Computed values

When molybdenum zinc nitride (Mo2ZnN) (space group No. 194) is calculated with DFT (r2SCAN), the shear modulus is 47 GPa and the Young's modulus is 131 GPa.